Sr2RhSe3F (space group Pc) by r2SCAN → formation energy per atom -2.0 eV atom⁻¹
Ba₂AgAu₆ (space group Cmcm, no. 63) by r2SCAN → formation energy per atom -0.5 eV atom⁻¹
Cu2Be7O9 (space group P-4b2) by r2SCAN+U → formation energy per atom -2.5 eV atom⁻¹
magnesium tellurite (MgTeO₃) (space group R3̄, no. 148) by r2SCAN → formation energy per atom -1.9 eV atom⁻¹
cuprous sulfide (Cu₂S) (space group P6₁22, no. 178), no spin by r2SCAN+rVV10 → formation energy per atom -0.1 eV atom⁻¹; vs experiment: Cu2S (orthorhombic): formation enthalpy = -0.275 eV/atom (298 K)
BaY₂TiO₆ (space group R3, no. 146) by r2SCAN → formation energy per atom -3.6 eV atom⁻¹
K₃CoO₂ (space group Pnma, no. 62) by r2SCAN → formation energy per atom -1.2 eV atom⁻¹
YMo5 (space group Cmcm) by r2SCAN → formation energy per atom 0.1 eV atom⁻¹
La₅Ti₄OsO₁₈ (space group R3, no. 146) by r2SCAN+U → formation energy per atom -3.3 eV atom⁻¹
SmPtGeBr₇ (space group P1̄, no. 2) by r2SCAN+rVV10 → formation energy per atom -1.2 eV atom⁻¹
MgCoSe₃ (space group C2/m, no. 12) by r2SCAN+rVV10 → formation energy per atom -0.7 eV atom⁻¹
GeWO5 (space group P-1) by r2SCAN+rVV10 → formation energy per atom -2.1 eV atom⁻¹